DFT results

tetragonal TaMg$_3$O$_2$N$_2$ (space group P4/mmm, #123); r²SCAN; volume per atom: 10 Å³/atom
tetragonal Zn$_2$AgTlO$_4$ (space group I$\bar{4}$2m, #121); r²SCAN; volume per atom: 14 Å³/atom